First-principles data

Compound & Space group & Case & Method & Remark & Result \\
\hline
bare (110) face of molybdenum & - & dicarbonyl(methylcyclopentadienyl)(nitrosyl)molybdenum adsorbed on a full inhibitor layer of acetic acid (bound by AcOH → C2H3O* + O* + ½ H2; 3.9 per nm²), less one molecule per cell,, 1.54 nm² surface unit cell & transition-state theory on optB88-vdW//r2SCAN+rVV10 & not checked against measurements; with estimated vibrations & Arrhenius desorption activation energy of the intact molecule at 250 °C 2.43 eV; log10 of the rate coefficient for molecular desorption in s⁻¹ at 150 °C -7.6; log10 of the rate coefficient for molecular desorption in s⁻¹ at 250 °C -2.0; log10 of the rate coefficient for molecular desorption in s⁻¹ at 350 °C 1.7 \\
TiAl3-type Pd3Ta & - & r2SCAN lattice parameters and atomic positions & r2SCAN + SOC + Boltzmann transport with a constant mean free path & the same calculation in r2SCAN missed its lab check & ordinary Hall coefficient R0 at 295 K in a weak field parallel to a (negative for electron-like carriers) 1.75 ×10⁻¹⁰ m³/C; 295 K low-field ordinary Hall coefficient (B along c, electrons negative, holes positive) 1.61 ×10⁻¹⁰ m³/C; direction-averaged ordinary low-field Hall coefficient RH at 295 K (negative for electrons) 1.70 ×10⁻¹⁰ m³/C \\
vacancy-compensated Mg-doped Pca2₁ ZrO2, Mg on 3.12% of cation sites and vacancies on 1.56% of O sites & - & (111) film, 0% biaxial strain, Zr31MgO63 SQS cell, homogeneous polarization switching via Pbcm with O crossing the cation planes & HSE06 on r2SCAN+rVV10 geometries & - & calculated band gap (at the transition state) 4.91 eV \\
gas-phase reaction CoCl2(tmeda) + SiH4 → CoHCl(tmeda) + SiH3Cl & - & tmeda: tetramethylethylenediamine & CCSD(T)//PBE0-D3(BJ) & not checked against measurements & enthalpy of reaction at 298 K 94.0 kJ mol⁻¹ \\
Pb2ZrTiO6 & R3m & Bi on Pb's site, on the 3a site with 9 O neighbours at a mean 2.77 Å & r2SCAN with HSE06 band edges + a polaron self-interaction correction & spin-orbit coupling matters here, and is left out; a lower state may be missing; a charge may not be stable; the host's gap is unsure; the carriers probably lie mostly on the host's atoms; this method missed its lab check & (1+/0) CTL above the VBM 3.31 eV; (1+/0) CTL below the CBM 0.57 eV \\
gas-phase reaction HCHO → CO + H2 & - & - & rev-vdW-DF2//PBE0-D3(BJ) & not checked against measurements & enthalpy of reaction at 298 K 16.8 kJ mol⁻¹ \\
Co(0001)-mediated conversion of the BOC(CH3)(CHC(CH3)(O)) adsorbate to acetylacetonate and B adspecies & - & acac: acetylacetonate & rev-vdW-DF2 & this method missed its lab check; only an estimate, as no saddle converged & Ea from the adsorbed reactant 1.78 eV \\
5-layer stack of BN in Ab Ca Bc Cb Bc stacking & - & registry given bottom first, anions in caps & rev-vdW-DF2 with spin-orbit coupling & not checked against measurements & E_VBM − E_vac (top-side vacuum, k at 0.93 of Γ→K) -6.036 eV; VBM weight on layer 1 from the bottom 0.00 %; VBM weight on layer 2 from the bottom 1 %; VBM weight on layer 3 from the bottom 19 %; VBM weight on layer 4 from the bottom 44 %; VBM weight on layer 5 from the bottom 36 % \\
the aqueous cleavage of the Si-H bond of Si(GeH3)2(SiH3)-H (a cluster model of SiGe) by OH⁻ & - & 3 further explicit waters, etchant at 1 mol/L, associative path & B3LYP-D4/C-PCM & this method missed its lab check & Gibbs free energy rise ΔG (25 °C, between the two barrier-defining points of ωB97M-V) 98.3 kJ mol⁻¹ \\
methylated amorphous SiO2 with 2.8 × 10¹⁴ Si-CH3/cm² and 1.4 × 10¹⁴ OH/cm² (SiOCH model) & - & reaction Hthd → thd* + H* (by O-H scission, opening one of the surface's Si-O bonds; Hthd = 2,2,6,6-tetramethyl-3,5-heptanedione (enol)), 1.45 nm² surface unit cell & HSE06-D3(BJ)//r2SCAN+rVV10 & r2SCAN+rVV10 missed its lab check on barriers; one patch of a glass that a learned potential made; the slab may have a lower form & activation barrier relative to the adsorbed state 1.68 eV; saddle-point energy relative to the isolated reactants 0.52 eV \\
the gas-phase dissociative electron attachment e⁻ + In(SiH3) → In + SiH3⁻ & - & - & r2SCAN-D4//ωB97X-D3(BJ) & not checked against measurements & minimum energy thermochemically required for the reaction at 0 K 0.65 eV \\
Ni(tmeda)Cl adsorbed on Ni(111) & - & tmeda: tetramethylethylenediamine & rev-vdW-DF2 & some starts fell apart, so it may be short-lived & net atoms-in-molecules (AIM) charge of the adsorbate 0.12 e; work function shift on adsorption at 1 adsorbate per 1.32 nm² -1.54 eV; highest harmonic vibrational frequency of the adsorbate 3051 cm-1 \\
wurtzite AlN & - & C(N)-V(N), charge +3, spin 1/2, about Cs symmetry, nucleus: N with 4 Al at 1.80 to 1.92 Å, 3.1 Å from the atom with the most spin, mean of 2 alike & PBEsol on HSE06 geometries & - & isotropic hyperfine parameter A_iso of ¹⁴N -0.18 MHz; nitrogen-14 anisotropic hyperfine parameter (A∥ − a)/2 1.02 MHz; ¹⁴N quadrupole coupling constant e²qQ/h -0.41 MHz; site spin magnetisation (Voronoi-cell integration) 0.016 electrons \\
a free-standing (111) film of 5 cation layers cut from cubic (fluorite, Fm-3m) CeO2 & - & with 1 H2O taken up on each face per 51 Å² cell & one-shot HSE06 on r2SCAN+rVV10 orbitals and geometries & not checked against measurements; sensitive to the arrangement of H; one-shot gaps come out too wide in this compound; the k-mesh can miss a band edge & EA (bulk band edge, mean of both faces) 2.83 eV \\
am-HfO2 with a surface F concentration of 6.7 at./nm² & - & surface Hf atom (bonded to 5 O and F, and to N of the adsorbate; 3.3 Å below the adsorbate-free surface's top heavy atom) beside intact adsorbed pyridine, surface coverage 0.84 nm⁻² & r2SCAN ΔSCF on r2SCAN+rVV10 geometries & its lab check passed, but had no case like this; one small patch, and a learned potential made the glass; the surface is metastable, as it has a lower form; less sure for a transition metal in a compound & Hf 4f7/2 binding energy shift relative to the substrate peak 0.68 eV; initial-state contribution to the substrate-referenced hafnium 4f7/2 binding-energy shift 0.60 eV; relaxation contribution to the Hf 4f7/2 chemical shift with respect to the substrate peak 0.08 eV \\
bare amorphous InGaZnO4 & - & N atom (bonded to 2 C and Hf, and to Ga of the surface) of intact adsorbed Hf(NMe2)4, coverage 0.86 per nm² & PBEsol ΔSCF on r2SCAN+rVV10 geometries & its lab check passed, but had no case like this; one small patch, and a learned potential made the glass; partly dissociated, with a bond stretched by over 18% & N 1s BE (vs. E_vac of the adsorbate-free surface, one-point calibration to experiment) 404.18 eV \\
water molecule taken up intact or as two OH groups by an amorphous oxide of indium, gallium and zinc in the atomic ratio 2:1:1 & - & at a site beside a void where it rests at charge 0 as a whole molecule, with O bonded to Zn at 2.11 Å, Fermi level at the conduction band minimum, against water vapour & DD-PBE0 & a learned potential made the glass; not checked against measurements, and a related check on crystals missed; without dispersion; one site in one model & formation energy in charge state 0 -0.91 eV \\
gas-phase dissociation IrCp(CO)(py)⁺ → IrCp(py) + CO⁺ & - & py: pyridine & ωB97M-V//ωB97X-D3(BJ) & not checked against measurements & fragmentation energy at 0 K 9.40 eV \\
CH3NH2* → CH2NH2* + H* on the Al-terminated θ-CuAl2(001) surface & - & - & harmonic transition-state theory on RPBE//rev-vdW-DF2 & - & log10(kf/s⁻¹) at 200 °C -3.8; log10(kf/s⁻¹) at 300 °C -1.0; log10(kf/s⁻¹) at 400 °C 1.0; lg(k_rev/s⁻¹) at 300 °C, site-normalised, unit coverages 1.7; log₁₀ of the surface reaction probability per collision from the gas phase at 300 °C -12.6 \\
iPrOH adsorbed on amorphous Al2O3 with 7.2 OH per nm² & - & molecular adsorption, coverage 0.90 nm⁻² & ωB97M-V//r2SCAN+rVV10 & not checked against measurements; one small patch, and a learned potential made the glass; the surface is metastable, as it has a lower form & adsorption energy, defined as E(adsorbate/surface) − E(surface) − E(free adsorbate) -1.27 eV \\
vacant O site near the boundary between non-crystalline La2O3 and non-crystalline SiO2 & - & 0.5 Å into the amorphous La2O3 from interface 1, total charge +1, reaction: H in the O vacancy → the vacancy + H on a nearby anion & r2SCAN + harmonic transition-state theory & one path at one site in one model; only H's modes are counted; no tunnelling; not checked against measurements & forward kinetic isotope effect, kH/kD, at 125 °C 2.3; forward kinetic isotope effect, kH/kD, at 400 °C 1.8; reverse H/D kinetic isotope effect at 125 °C 4.0; reverse H/D kinetic isotope effect at 400 °C 2.5 \\
near-interface oxygen vacancy in a-SiO2/a-InGaZnO4, structural model 2 & - & 5.7 angstroms inside the SiO2 (amorphous) from interface 2 & r²SCAN & one site in one model; one charge is only metastable; the same calculation in HSE06 missed its lab check & (+2/+1) charge transition level above the VBM of amorphous InGaZnO4 1.81 eV; (+2/0) charge transition level above the VBM of amorphous InGaZnO4 1.75 eV; (+1/0) charge transition level above the VBM of amorphous InGaZnO4 1.70 eV \\
wurtzite-structure Ga0.75Sc0.25N with 4.17% of its cation sites occupied by Gd & - & zero pressure, one Ga34Sc12Gd2N48 SQS, single-domain state & GGA-PBEsol & not checked against measurements & 33 component of the piezoelectric stress tensor e 1.65 C/m²; 31 component of the piezoelectric stress tensor e -0.52 C/m²; 15 component of the piezoelectric stress tensor e -0.28 C/m²; e31,f piezoelectric coefficient of a substrate-clamped film -1.34 C/m² \\
amorphous oxide with a metal composition of In:Ga:Zn = 2:3:1 & - & In atom (bonded to 6 O; 2.52 Å from the defect) at an O vacancy (charge +2; the missing O was bonded to 2 In, 1 Ga and 1 Zn; nearest metals Ga at 1.7 Å, Zn at 2.1 Å, In at 2.4 Å, In at 2.5 Å and In at 3.5 Å) & HSE06 on r2SCAN geometries & such values missed their lab check, which had only other elements; a learned potential made the glass; includes a lasting rearrangement of the glass & indium-115 quadrupolar coupling C_Q 120 MHz \\